Computed values

When *CH3CH(CH3)CH3 → *CH3CH(CH2)CH3 + *H on the Al/Ni-terminated NiAl(110) facet is calculated with optB88-vdW//rev-vdW-DF2 (remark: not checked against measurements), the Δ_rE for separately adsorbed species is 0.82 eV.
We ran RPBE//rev-vdW-DF2 on the reaction CH3NH2* → CH3NH* + H* on Si/Ti-terminated C54-TiSi2(131) (axes a < b < c) (remark: not checked against measurements) and found that its Δ_rE for separately adsorbed species is 0.32 eV.
We ran rev-vdW-DF2 on r2SCAN+rVV10 geometries on the reaction Si-O + NH3 → Si-NH2 + H-O of one molecule with one Si-O bond in amorphous SiO_x network with stoichiometry x = 1.75 (represented by Si40O70) (one scissile bond of 1.63 Å selected for a low-lying transition state, with 4 O around the target Si and 2 Si around the leaving O, whose other bond is at 137° to it) (remark: the same calculation in r2SCAN+rVV10 missed its lab check on reaction energies; the glass is a bond-switching model) and found that its energy of the product minus that of the free molecule plus the empty glass is 0.06 eV.
When the splitting of adsorbed CH2CCH2 into adsorbed CH2CCH and one hydrogen adatom on the nitrogen-terminated (10-11) plane of epsilon-phase TaN is calculated with RPBE//rev-vdW-DF2 (remark: not checked against measurements), the Δ_rE for separately adsorbed species is -0.74 eV.
When the reaction O-H* + Ru(tmm)(CO)3 → O-Ru(CO)3(tmm·H)* (Ru(tmm)(CO)3 = tricarbonyl(trimethylenemethane)ruthenium) at a full inhibitor layer of (dimethylamino)trimethylsilane (bound by SiMe3(NMe2) + H* → SiC3H9* + C2H7N; 2.8 per nm²) on amorphous SiO2 with 4.1 OH per nm² (1.45 nm² cell) is calculated with ωB97M-V//r2SCAN+rVV10 (remark: not checked against measurements; one patch of a glass that a learned potential made; the slab has a lower form), the energy change of reaction from isolated reactants to adsorbed products is 1.22 eV.
When the reaction C4H10O3P* + H2 → BuPO3H2 + H* at a full inhibitor layer of butylphosphonic acid (bound by BuPO3H2 + OH* → PC4H10O3* + H2O; 5.6 per nm²) on Cu2O(100) with 5.6 bridging OH per nm² (a model of copper's native oxide) (1.43 nm² cell) is calculated with r2SCAN+rVV10 (remark: this method missed its lab check on layers' densities and losses), the energy change of reaction from isolated reactants to adsorbed products is 0.60 eV, the reaction energy from the separated reactants to the separated products is 1.66 eV and the ΔE_des (gaseous product) is 1.06 eV.
We ran rev-vdW-DF2//r2SCAN+rVV10 on the reaction BuSH → SBu* + H* (by S-H scission, on the surface's metal atoms; BuSH = butanethiol) on Cu(100), with half a layer of Cl in fourfold hollows (c(2×2)) (1.01 nm² supercell) (remark: not checked against measurements; other bonds change too) and found that its energy change of reaction from isolated reactants to adsorbed products is 0.71 eV.
We ran rev-vdW-DF2//r2SCAN+rVV10 on the reaction O-H* + HfCp2Me2 → O-Hf(C5H5)Me2* + CpH (HfCp2Me2 = bis(cyclopentadienyl)dimethylhafnium) on TiN(111) + 1 ML O (next-layer N sites) + 1/3 ML H (on O) (0.93 nm² supercell) (remark: not checked against measurements) and found that its energy change of reaction from isolated reactants to adsorbed products is -1.28 eV, its reaction energy from the separated reactants to the separated products is -0.67 eV and its ΔE_des (gaseous product) is 0.61 eV.
When the reaction N-AlMe2* + N → N-AlMe(CH2)* + NH (hydrogen abstraction by a radical; following N-H* + AlMe3 → N-AlMe2* + CH4; the grafted Al is bonded to one N and one NH2 of the surface) on AlN(10-10), with one NH2 on each top Al and one H on each top N (0.93 nm² cell) is calculated with rev-vdW-DF2//r2SCAN+rVV10 (remark: not checked against measurements), the reaction energy from separated reactants to separated products is 0.63 eV, the reaction energy ΔE_r before product desorption, referenced to the separated reactants is 0.47 eV and the energy of desorption of the volatile reaction product is 0.16 eV.
When the reaction Ni(tmeda)* → Ni* + tmeda* on Ni(111) (tmeda: tetramethylethylenediamine) is calculated with rev-vdW-DF2 (remark: this method puts whole depositions too far uphill), the Δ_rE for separately adsorbed species is 0.96 eV.
We ran rev-vdW-DF2 on CCCC* dissociation to 2 C2* on the Al termination of Al3Ta(110) (remark: not checked against measurements) and found that its Δ_rE for separately adsorbed species is 0.44 eV.
When the elementary step RuH(PF2)(PF3)2* + * → RuH(PF2)(PF3)* + PF3* on Ru(0001) is calculated with rev-vdW-DF2 (remark: this method puts whole depositions too far uphill), the Δ_rE for separately adsorbed species is -0.03 eV.
When the elementary step Si3H8* + * → SiH3SiH2* + SiH3* on Si-terminated Mo3Si(110) is calculated with r2SCAN+rVV10//rev-vdW-DF2 (remark: not checked against measurements; an adsorbate has partly split), the Δ_rE for separately adsorbed species is -1.31 eV.
We ran rev-vdW-DF2 on the elementary step CCHCHCC* → CHCHCC* + C* on the Mo/N termination of β-Mo2N(001) (remark: not checked against measurements) and found that its Δ_rE for separately adsorbed species is -0.51 eV.
We ran optB88-vdW//r2SCAN+rVV10 on the reaction [C4H9S]* + HfCp(NMe2)3 → NMe2* + [C4H9S]Hf(C5H5)(NMe2)2 (HfCp(NMe2)3 = (cyclopentadienyl)tris(dimethylamido)hafnium) at a full inhibitor layer of butanethiol (bound by BuSH + OH* → C4H9S* + H2O; 3.3 per nm²), less one molecule per cell, on amorphous HfO2 surface with an OH density of 6.7 nm⁻² (1.19 nm² supercell) (remark: not checked against measurements; one patch of a glass that a learned potential made; the separated products may be too high) and found that its reaction energy from the separated reactants to the separated products is 1.47 eV.
We ran optB88-vdW//rev-vdW-DF2 on the surface reaction ScBr3(ads) + Al(ads) → ScBr2(ads) + AlBr(ads) on Al/Sc-terminated Al3Sc(111) (remark: this method puts whole depositions too far uphill) and found that its Δ_rE for separately adsorbed species is 0.86 eV.
We ran rev-vdW-DF2 on the reaction Ir(CH3)F5* → IrF5* + CH3* on Al/Ir-terminated IrAl(110) (remark: this method puts whole depositions too far uphill) and found that its Δ_rE for separately adsorbed species is -1.27 eV.
When CH3N(CH)CH2(a) → CH3N(CH)CH(a) + H(a) on the Mo(110) facet is calculated with r2SCAN+rVV10//rev-vdW-DF2 (remark: not checked against measurements), the Δ_rE for separately adsorbed species is -0.41 eV.
We ran RPBE//rev-vdW-DF2 on the reaction Ir(cod)(Cp)* → Ir(Cp)* + cod* on Ir(211) (cod: 1,5-cyclooctadiene) (remark: this method puts whole depositions too far uphill) and found that its Δ_rE for separately adsorbed species is -3.14 eV.
We ran r2SCAN+rVV10//rev-vdW-DF2 on the dissociation step CNH(ad) → NH(ad) + C(ad) on δ-Ni2Si(100) with nickel termination (unit cell with b < a < c) (remark: not checked against measurements) and found that its Δ_rE for separately adsorbed species is 0.69 eV.
When the reaction Si-O + NH3 → Si-NH2 + H-O of one molecule with one Si-O bond in organosilica glass (SiCOH) with Si:CH3 = 3:2 (model composition Si27C18O45H54) (for a single site chosen for its low-energy product, bond length 1.63 Å, the Si under attack bound to 3 O and 1 C and the departing O to 2 Si at 138° to that bond) is calculated with r2SCAN on r2SCAN+rVV10 geometries (remark: the same calculation in r2SCAN+rVV10 missed its lab check on reaction energies; the glass is a bond-switching model), the energy of the product minus that of the free molecule plus the empty glass is 0.26 eV.
When the reaction Mo((CH3)3CN)* → Mo* + (CH3)3CN* on Si-terminated hexagonal MoSi2(10-11) is calculated with r2SCAN+rVV10//rev-vdW-DF2 (remark: this method puts whole depositions too far uphill), the Δ_rE for separately adsorbed species is 0.90 eV.
We ran HSE06-D3(BJ)//r2SCAN+rVV10 with a ωB97M-V cluster correction on the etch step (*Si)(*SiF)SiF2 + H(g) → (*Si)SiHF2 + *SiF• (H• breaking the Si-Si chain bond; once the site has reacted with 1 F2) on F-Si(110) surface with each top Si atom singly terminated (1.25 nm² surface cell) (remark: not checked against measurements) and found that its energy of the product state with respect to the non-interacting reactants is -1.28 eV.
When the reaction SiMe3(NMe2) → SiMe3* + NMe2* (SiMe3(NMe2) = (dimethylamino)trimethylsilane) on clean Co(0001) (0.84 nm² supercell) is calculated with RPBE//r2SCAN+rVV10 (remark: not checked against measurements), the energy change of reaction from isolated reactants to adsorbed products is 0.86 eV.